DFT results

r2SCAN meta-GGA run on Y2AlBN4 (space group P-6m2, hexagonal) finished: volume per atom = 14.5 Å³ per atom